{"formula": "(101) face of alpha-cristobalite SiO2 carrying 4.9 hydroxyls per square nanometre as single silanols", "case": "C atom (bonded to 3 H and C; one of 5 alike) of intact adsorbed Nb(OEt)5, surface coverage 0.61 nm⁻²", "xc": "r2SCAN on r2SCAN+rVV10 geometries", "ground-state QTAIM charge of C [e]": -0.01, "Bader charge of C with the core hole (hole charge included) [e]": -1.12, "change in adsorbate Bader electron population from the ground state to the core-hole state (overestimates electron transfer)": 0.05, "initial-state C 1s CLS range over like atoms (max − min) [eV]": 0.29}
{"formula": "amorphous oxide with a metal composition of In:Ga:Zn = 2:1:2", "case": "In atom (neighbours O at 2.14, 2.16, 2.16, 2.23 and 2.27 Å; H at 1.92 Å; nearest metal Zn at 3.08 Å; 1.92 Å from the defect) at an O vacancy holding one H (charge -1; as H on metal; the missing O was bonded to 2 In and 2 Zn; nearest metals Zn at 2.0 Å, In at 2.1 Å, In at 2.3 Å, Zn at 2.4 Å and Ga at 2.7 Å)", "xc": "LAK on r2SCAN geometries", "remark": "such values missed their lab check, which had only other elements; a learned potential made the glass; it may ionize in a larger cell; metals trap two of the electrons, and in HSE06 such forms are almost never as stable as charge +1", "quadrupole coupling constant C_Q of ¹¹⁵In [MHz]": 183, "electric field gradient asymmetry parameter": 0.85}
{"formula": "gas-phase ion-pair formation e⁻ + TiF3(NMe2) → TiF3⁻ + NMe2⁺ + e⁻", "xc": "B2GP-PLYP-D3(BJ)//ωB97X-D3(BJ)", "remark": "not checked against measurements; a ground state's spin is unsure; the ion is taken intact, though it has a lower isomer", "thermochemical threshold at 0 K [eV]": 11.19}
{"formula": "ruthenium (0001) (clean starting surface, added oxygen coverage 4.0 nm⁻²)", "case": "recoil ejection of O from the surface, outermost O atom with 3 O-Ru bonds to the surface, recoil along the outward surface normal, 0.76 nm² cell, 0 K", "xc": "r2SCAN", "mean length of its O-Ru bonds to the surface (before the kick) [Å]": 2.01, "pre-kick Bader charge of the kicked O [e]": -0.87, "avg. Bader charge (bonded Ru neighbors, pre-kick) [e]": 0.23}
{"formula": "hexagonal Co", "sg": "P6_3/mmc, #194", "case": "unsupported Ø 1.05 nm nanowire with [0001] axial orientation, made, 33 atoms per unit cell", "xc": "r2SCAN on rescaled PBEsol geometries", "remark": "a lower magnetic state may have been missed", "maximum atomic magnetic moment [μ_B]": 2.19, "min. on-site moment μ_min (negative if antiparallel to μ_max) [μ_B]": 1.76, "Σμ_i over all atoms in the 33-atom cell [μ_B]": 62.73}
{"formula": "the reaction SiH2Cl2* → SiH2Cl* + Cl* on Ni/Si-terminated NiSi(111) precovered with 1.9 acac per nm²", "case": "1.54 nm² cell, acac: acetylacetonate", "xc": "optB88-vdW//rev-vdW-DF2", "remark": "the same calculation in rev-vdW-DF2 missed its lab check on clean surfaces' barriers", "energy barrier for the surface reaction from the adsorbed initial state [eV]": 0.13, "reverse Ea relative to isolated adsorbed products [eV]": 1.20, "transition-state energy relative to the gas-phase reactant [eV]": -0.34}
{"formula": "bare α-Al2O3(0001)", "case": "Si atom (bonded to 3 O of the surface) of reacted SiF2 (split into Si (on O) and 2 × F (on Al)), coverage 0.73 per nm²", "xc": "PBEsol ΔSCF on r2SCAN+rVV10 geometries", "remark": "its lab check passed, but had no case like this; other products may be lower", "EB(Si 2p3/2) (adsorbate-free surface E_vac = 0, calibrated to one experimental line) [eV]": 106.49}
{"formula": "w-AlN with 6.25% O on the anion sublattice and 2.08% compensating vacancies on the cation sublattice", "case": "(0001) film at +3% biaxial strain, Al47N45O3 cell, single domain", "xc": "r2SCAN", "remark": "not checked against measurements", "elastic stiffness C11 [GPa]": 337, "elastic stiffness C12 [GPa]": 92, "elastic stiffness C13 [GPa]": 102, "elastic stiffness C33 [GPa]": 277, "elastic stiffness C44 [GPa]": 127}
{"formula": "low-density amorphous structure of InGaZnO4 at 5.24 grams per cubic centimetre", "case": "O atom (bonded to 2 In and 2 Zn at 1.92 to 2.17 Å), undefected host, quenched structure no. 6", "xc": "r2SCAN with semicore states", "remark": "such values missed their lab check; a learned potential made the glass", "C_Q (e²qQ/h) of ¹⁷O [MHz]": 3.31}
{"formula": "a-InZnO (In:Zn = 5:1)", "case": "Zn atom (bonded to 5 O at 1.98 to 2.35 Å), undefected host, quenched structure no. 1", "xc": "LAK on r2SCAN geometries", "remark": "such values missed their lab check; a learned potential made the glass", "⁶⁷Zn C_Q [MHz]": -16.5}
{"formula": "wurtzite Al0.75Sc0.25N with La on 16.7% of the cation sites", "case": "(0001) film at 0% biaxial strain, one quasi-random Al28Sc12La8N48 cell, lowest unconstrained path found for polarization reversal in 48 formula units", "xc": "r2SCAN+rVV10", "transition-state cell volume normalized per cation site [Å3]": 25.95, "lattice parameter ratio c/a of the transition-state structure": 1.574, "calculated bandgap (at the transition state) [eV]": 2.39}
{"formula": "clean (110) facet of W", "case": "reaction HfCl4 → HfCl3* + Cl* at a full inhibitor layer of butanethiol (bound by BuSH → C4H9* + S* + ½ H2; 2.7 per nm²), less one molecule per cell,, 1.48 nm² periodic slab model", "xc": "rev-vdW-DF2//r2SCAN+rVV10", "remark": "not checked against measurements; an unconfirmed saddle", "transition-state energy referenced to the reactants at infinite separation [eV]": -2.04, "change in transition-state energy on inhibition, inhibited minus uninhibited, most favourable site on each surface [eV]": 0.58}
{"formula": "diamond-structure Ge asymmetric tilt GB (Σ = 3, GB planes (55-1) and (117), tilt axis [1-10])", "xc": "r2SCAN", "remark": "not checked against measurements; may depend on the cell's size", "work of separation from the relaxed surface energies of the pristine crystal [J/m2]": 2.17}
{"formula": "NH3 adlayer on the Mo/Si-terminated (110) surface of tetragonal MoSi2", "case": "periodic surface cell of 1.25 square nanometres", "xc": "optB88-vdW//rev-vdW-DF2", "remark": "not checked against measurements; the program warned about an electronic state", "average adsorption energy per adsorbate at a coverage of 5.6 nm⁻² (negative if bound) [eV]": -0.88}
{"formula": "Rh(211) with adsorbed cyclo-CCH2CH2CHCHCH2CH2CH", "xc": "RPBE//rev-vdW-DF2", "remark": "the same calculation in rev-vdW-DF2 missed its lab check", "formation energy ΔEf with respect to gaseous CH4 and H2 [eV]": 8.79}
{"formula": "H:Si0.5Ge0.5(100)-(2×1) with both atoms of every dimer singly H-terminated", "case": "surface Ge atom (bonded to H and 2 Ge, and to N of the adsorbate; level with the adsorbate-free surface's top heavy atom) beside reacted NF3 (split into F2N (on Ge) and F (on Si)), surface coverage 0.82 nm⁻²", "xc": "r2SCAN ΔSCF on r2SCAN+rVV10 geometries", "remark": "one random arrangement of the alloy; a 3p hole stands in for the 3d one; other products may be lower", "EB(Ge 3d5/2) (adsorbate-free surface E_vac = 0, calibrated to one experimental line) [eV]": 34.27, "XPS chemical shift of Ge 3d5/2 from the substrate component [eV]": 0.64, "initial-state Ge 3d5/2 chemical shift referenced to the substrate signal [eV]": 0.31, "final-state relaxation term in BE(Ge 3d5/2) − BE(substrate Ge 3d5/2) [eV]": 0.33}
{"formula": "surface-hydroxylated m-ZrO2(-111) (4.5 OH_br/nm²)", "case": "surface Zr atom (bonded to 6 O, and to N of the adsorbate; 1.5 Å below the adsorbate-free surface's top heavy atom) beside the adsorbed product of the step O-Zr(NMe2)3* + H2O → O-Zr(NMe2)2(OH)* + HNMe2 (earlier: Zr(NMe2)4 binds at O-H and loses NMe2 as HNMe2), surface coverage 0.75 nm⁻²", "xc": "PBEsol ΔSCF on r2SCAN+rVV10 geometries", "remark": "its lab check passed, but had no case like this; its calibration, in a metal, may not carry over; the product may have lower forms; less sure for a transition metal in a compound", "EB(Zr 3d5/2) (adsorbate-free surface E_vac = 0, calibrated to one experimental line) [eV]": 185.70}
{"formula": "carbon-doped SiGe (F-43m) with a dopant concentration of 3.7×10²⁰ atoms/cm³ (1.56% of the silicon replaced)", "case": "ordered alloy supercell, periodic charge-neutral doping, pristine r2SCAN lattice constants, SOC not included", "xc": "r2SCAN", "remark": "not checked against measurements", "conduction band velocity normalized to the undoped band's at the level one electron per dopant would reach (corrected for the dopant array's band folding)": 0.95, "spectral weight of the unfolded conduction band at the level corresponding to one electron per dopant [%]": 76, "projection of the conduction band onto C atoms at the Fermi energy for one electron per dopant atom [%]": 4.8, "pre-doping CB weight on the replaced atom at EF for 1 e⁻ per dopant [%]": 0.7}
{"formula": "monoclinic (P21/c) HfO2 with Al on 12.5% of the cation sites and compensating vacancies on 3.12% of the O sites", "case": "clamped to the polar phase's (001) plane at -2% biaxial strain, in its own lowest orientation, one quasi-random Hf28Al4O62 cell", "xc": "LDA", "remark": "not checked against measurements", "calculated bandgap (counting any defect levels) [eV]": 3.89}
{"formula": "wurtzite GaN with Zn on 6.25% of the cation sites and compensating vacancies on 2.08% of the N sites", "case": "stress-free, one quasi-random Ga45Zn3N47 cell", "xc": "LDA", "remark": "the same calculation in r2SCAN+rVV10 missed its lab check", "ε∞ perpendicular to c": 6.03, "ε∞ (E ∥ c)": 6.21}
{"formula": "aqueous-phase complex formation equilibrium [Co(H2O)6]³⁺ + C2H2N3⁻ ⇄ [Co(C2H3N3)(OH)(H2O)4]²⁺ + H2O", "case": "ligand, in any protonation state: 1,2,4-triazole", "xc": "PBE0-D3(BJ)/SMD//B3LYP-D4 with 12 explicit outer waters", "remark": "the same calculation in ωB97M-V/SMD missed its lab check; the method's mean absolute error on like measurements is 2.2 log units", "base-10 logarithm of the binding constant K at 25 °C": 13.7}
{"formula": "gaseous hydroxytrimethylsilane (SiMe3(OH))", "case": "O atom (bonded to H and Si), one molecule in free space", "xc": "PBEsol ΔSCF on r2SCAN+rVV10 geometries", "O 1s XPS binding energy on the vacuum scale with single-line experimental calibration [eV]": 538.14, "O 1s core-level shift with respect to O bound to 2 H atoms in gaseous H2O [eV]": -1.76}
{"formula": "O_i point defect near the SiO2-on-Si3N4 interface", "case": "amorphous Si3N4 layer, 2.9 Å away from interface 1, bonded to 2 silicon atom(s) when the charge is +1 and 2 when it is -2", "xc": "HSE06", "remark": "one site in one model; this method missed its lab check", "Fermi-contact term A_iso for N-14, atom of highest spin density, q = +1 [MHz]": 23.8}
{"formula": "reaction WO3(g) → WO2(g) + O(g)", "xc": "B2GP-PLYP-D3(BJ)//ωB97X-D3(BJ)", "remark": "not checked against measurements", "dissociation energy at 0 K [eV]": 6.34}